DFT results

hydroxylated (101) face of α-cristobalite SiO₂ with 4.9 OH nm⁻² present as single silanols, band of the O-H stretch of hydrogen-bonded OH bonded to Si (the lower in wavenumber of 2 such; one mode per cell) at the reacting site after the step Ru(chd)(CO)3 → Ru(chd)(CO)2* + CO (chd = 1,3-cyclohexadiene), supercell cross-section 1.6 nm² | rev-vdW-DF2 (remark: such values missed their lab check in r2SCAN+rVV10; the product may have lower forms) | harmonic normal-mode frequency 3541 1/cm
Ir(111) with no preadsorbed species, band of the skeletal bend at C bonded to three C and Ru (mixed with the C-C stretch of CH2 bonded to two C; skeletal bend at CH bonded to two C and Ru; the lower in wavenumber of 2 such; one mode per cell) at the reacting site after the step Ru(EtCp)2 → C14H17Ru* + H* (Ru(EtCp)2 dissociates at a C-H bond of an ethyl's CH3), supercell cross-section 1.0 nm² | PBEsol (remark: such values missed their lab check in r2SCAN+rVV10; the product may have lower forms) | harmonic normal-mode frequency 591 1/cm
Ru(0001) with no preadsorbed species, band of the twist of CH2 bonded to C and three Ru (one mode per cell) at the reacting site after the step ZnEt2 → ZnEt* + Et*, supercell cross-section 1.0 nm² | r2SCAN+rVV10 (remark: such values missed their lab check in r2SCAN+rVV10; the product may have lower forms) | harmonic normal-mode frequency 1355 1/cm | harmonic frequency with H replaced by D 1002 1/cm
cubic Y2O3 (space group Ia-3), Zr on Y's site next to interstitial H, charge 0, C1 symmetry, local vibrational mode: the 3rd highest of 3 | RPBE at r2SCAN's lattice | mode frequency (harmonic) 928 1/cm
cubic In₂O₃, complex formed by Ti incorporated on the In sublattice and an O self-interstitial (Ti(In)–Oᵢ), charge -1, C1 symmetry, local vibrational mode: the highest of 4 | HSE06 at r2SCAN's lattice (remark: its lab check passed, but had no case like this) | mode frequency (harmonic) 833 1/cm
wurtzite GaN (space group P63mc), P on N's site next to interstitial F, charge +1, Cs symmetry, local vibrational mode: the highest of 4, shared by the defect's F and P | RPBE at r2SCAN's lattice (remark: may lie within the host's longitudinal optical band) | mode frequency (harmonic) 743 1/cm
gallium phosphide (GaP), complex formed by a P-site vacancy and an interstitial H atom (V(P)–Hᵢ), charge 0, C2v symmetry, local vibrational mode: the 3rd highest of 3, a bend or wag of H across its bonds to Ga and Ga | RPBE at r2SCAN's lattice (remark: the cell may be too small; may depend on the cell's size and k-points) | mode frequency (harmonic) 659 1/cm
a-InGaZnO₄ with 6.9 surface OH sites per nm², band of the umbrella of CH3 bonded to C (mixed with the bend of CH bonded to two C and O; 2 modes per cell) at the reacting site after the step O-AlMe(OiPr)* + H2O → O-Al(OH)(OiPr)* + CH4 (earlier: AlMe2(OiPr) monomer binds at O-H and loses Me as CH4), supercell cross-section 1.2 nm² | rev-vdW-DF2 (remark: such values missed their lab check in r2SCAN+rVV10; one small patch, and a learned potential made the glass; the product may have lower forms) | intensity-weighted band center in the harmonic approximation 1357 1/cm
AlN(101̄0) with all Al on-top sites singly occupied by NH₂ and all N on-top sites by H, band of the rock of NH2 bonded to Al (2 modes per cell) at the reacting site before the step N-H* + Hf(NEtMe)4 → N-Hf(NEtMe)3* + HNEtMe, supercell cross-section 0.9 nm² | PBEsol (remark: less sure, as it couples to atoms that were held) | intensity-weighted band center in the harmonic approximation 733 1/cm
Mo(110) with no preadsorbed species, band of the bend of CH bonded to two C and Co (the 6th highest in wavenumber of 6 such; 5 modes per cell) at the reacting site after the step CoCp(CO)2 → Co(C5H5)(CO)* + CO*, supercell cross-section 1.1 nm² | r2SCAN+rVV10 (remark: such values missed their lab check in r2SCAN+rVV10; the product may have lower forms) | intensity-weighted band center in the harmonic approximation 829 1/cm | harmonic frequency with H replaced by D 686 1/cm
Si(110) slab with H atoms on the remaining surface sites, band of the Si-H stretch of SiH bonded to Ge and two Si (2 modes per cell) at the reacting site after the step Si2H6(g) → Si2H5* + H* (at two bonded surface atoms (bare Si and bare Ge)), supercell cross-section 1.3 nm² | rev-vdW-DF2 (remark: the product may have lower forms) | intensity-weighted band center in the harmonic approximation 2068 1/cm
gallium antimonide (GaSb), complex formed by Si incorporated on the Sb sublattice and a Sb-site vacancy (Si(Sb)–V(Sb)), charge 0, C1 symmetry, local vibrational mode: the 3rd highest of 3 | PBEsol at r2SCAN's lattice | harmonic vibrational frequency (64-site supercell, single k-point) 307 1/cm